First-principles data

orthorhombic Ca6RhPd5 in Cmmm, No. 65 | r2SCAN | Bader volume averaged over Ca sites 13.3 Å³ | Bader volume averaged over Rh sites 29.5 Å³ | Bader volume averaged over Pd sites 28.8 Å³
RaPtCm2O5 in P4/mbm | r2SCAN | Bader volume averaged over Ra sites 25.1 Å³ | Bader volume averaged over Pt sites 18.4 Å³ | Bader basin volume averaged over Cm sites 16.2 Å³ | Bader volume averaged over O sites 12.1 Å³
monoclinic TiSiTe6 in C2/m, No. 12 | r2SCAN+rVV10 | Bader volume averaged over Ti sites 10.7 Å³ | Bader volume averaged over Si sites 17.0 Å³ | Bader volume averaged over Te sites 34.5 Å³
monoclinic C9H6CrO3 in P2_1/m, No. 11 | r2SCAN+rVV10 | Bader volume averaged over Cr sites 8.9 Å³ | Bader volume averaged over H sites 5.9 Å³ | Bader volume averaged over C sites 10.5 Å³ | Bader volume averaged over O sites 19.1 Å³
triclinic C9H4OF4 in P1, No. 1 | r2SCAN+rVV10 | Bader volume averaged over C sites 9.5 Å³ | Bader volume averaged over H sites 5.8 Å³ | Bader volume averaged over O sites 13.5 Å³ | Bader volume averaged over F sites 14.8 Å³
monoclinic KTlTe5 in Cm, No. 8 | r2SCAN+rVV10 | Bader volume averaged over K sites 22.2 Å³ | Bader volume averaged over Tl sites 32.8 Å³ | Bader volume averaged over Te sites 39.1 Å³
rhombohedral Sr3RhO6 in R-3, No. 148 | r2SCAN | Bader volume averaged over Sr sites 17.4 Å³ | Bader volume averaged over Rh sites 9.8 Å³ | Bader volume averaged over O sites 16.0 Å³
monoclinic Pd4Ag3Zn2 in C2/m, No. 12 | r2SCAN | Bader volume averaged over Pd sites 16.7 Å³ | Bader volume averaged over Ag sites 15.7 Å³ | Bader volume averaged over Zn sites 12.1 Å³
NaLi2SbCl6 in R3 | r2SCAN | Bader volume averaged over Na sites 9.6 Å³ | Bader volume averaged over Li sites 3.8 Å³ | Bader volume averaged over Sb sites 19.4 Å³ | Bader volume averaged over Cl sites 32.5 Å³
orthorhombic ordered Mg0.75Hg0.25O in Pmn2_1, No. 31 | r2SCAN | Bader volume averaged over Mg sites 5.1 Å³ | Bader volume averaged over Hg sites 21.3 Å³ | Bader volume averaged over O sites 17.0 Å³
tetragonal BaIrZnAl2 in P4/mmm, No. 123 | r2SCAN | Bader volume averaged over Ba sites 27.9 Å³ | Bader volume averaged over Ir sites 40.6 Å³ | Bader volume averaged over Zn sites 19.0 Å³ | Bader volume averaged over Al sites 13.2 Å³
cubic ZnGeF6 in Fm-3m, No. 225 | r2SCAN | Bader volume averaged over Zn sites 8.3 Å³ | Bader volume averaged over Ge sites 5.3 Å³ | Bader volume averaged over F sites 14.7 Å³